Calculated properties

DFT (r2SCAN) gives CoS2V in Pnma a net magnetization of 0.01 μ_B/atom.